Task: estimate the r2SCAN+rVV10 result for the reaction Si-F + H2S → Si-SH + HF of one molecule with one Si-F bond in fluorosilicate glass (SiOF) with 7% F (modelled as Si36F8O68) (at one 1.58 Å bond picked for a low transition state and for a low product, with the attacked Si bonded to 1 F and 3 O, and the leaving F to 1 Si, in the product) (remark: the glass is a bond-switching model).
Answer: partial charge of the attacked silicon from Bader analysis 3.14 e and Bader charge q of the S from the incoming molecule -0.66 e

Task: estimate the r2SCAN+rVV10 result for the reaction Si-O + NH3 → Si-NH2 + H-O of one molecule with one Si-O bond in TiSi₂O₆ in non-crystalline form (initial state with the molecule next to one representative site: d(Si–O) = 1.63 Å, ∠Si–O–Si = 126°, attacked Si neighbors 4 O, leaving O neighbors 2 Si) (remark: a learned potential made the glass; other bonds change too).
Answer: partial charge of the attacked silicon from Bader analysis 3.25 e, Bader charge of the leaving oxygen -1.63 e, Bader charge q of the N from the incoming molecule -1.26 e and transferred-H Bader charge 0.46 e